Computed values

Crystal  Symmetry  Method  Calculated direct–fundamental bandgap difference (TASK) [eV]
antifluorite potassium hexachloroplatinate  Fm-3m  TASK  0.00
L21 Ru2SiTi  -  TASK  0.42
thorium nitride fluoride  R-3m  TASK  0.00
BrTeY  Cmcm  TASK  0.40
CsCl-type sodium fluoride  -  TASK  0.31
cubic perovskite F3LiSr  -  TASK  0.00